First-principles data

crystal; symmetry; case; theory; remark; E_surf [J m⁻²]
Ag3ZrTe4; P-43m, no. 215; (211) surface; DFT-r2SCAN; -; 0.4
Mo2Si; I4/mcm, no. 140; (103) surface; DFT-r2SCAN; -; 2.8
stannite-type Cu2FeGeSe4; -; (112) surface; DFT-r2SCAN; may be polar; 0.5
CrTi3Te6; R-3, no. 148; (2-1-13) surface; DFT-r2SCAN; -; 0.4
Nb3Au; Pm-3n; (111) surface; DFT-r2SCAN; -; 2.3
Mg2CdO3; P-3m1; (10-12) surface; r2SCAN+rVV10; -; 1.1
Ag2ZnMnO4; P2/c; (12-1) surface; r2SCAN+U; -; 0.9
Na5BiO5; C2/m, no. 12; (010) surface; DFT-r2SCAN; -; 0.5